Simulation summary

DFT-PBEsol gives RuIrCu4Al6 (space group P2/m) a mean distance d_avg of the 12 nearest atoms from the Ir site of 2.647 Å.